{"formula": "gaseous AuBr⁻", "case": "doublet, anion of: gold monobromide", "xc": "ωB97X-D3(BJ)", "zero point energy (ZPE) [eV]": 0.011, "harm. freq. [1/cm]": 172}
{"formula": "the first transition state in the aqueous oxidation of the Si-Si bond of Si(SiH3)(OH)2-SiH3 (a cluster model of silicon) by H2O2 with NH3", "case": "3 further explicit waters, etchant at 1 mol/L, its parts already together, multistep oxidation; at this point: Si-O forms", "xc": "B3LYP-D4/C-PCM", "Si–Si distance to the leaving group [Å]": 2.353, "abs(ν_imag) [1/cm]": 76, "d(Si–O) of the forming bond [Å]": 2.374, "∠(incoming group···central atom–leaving group) [deg]": 83}